Simulation summary

Crystal & Space group & Functional & Result \\
\hline
Zr8N8Te3Se & Imm2 & r2SCAN & avg. distance from Te to its 12 NNs 3.224 Å \\
Ac4Se2TeSH4 & C2/m & HSE06 & avg. distance from Te to its 12 NNs 3.280 Å; avg. distance from S to its 12 NNs 3.247 Å \\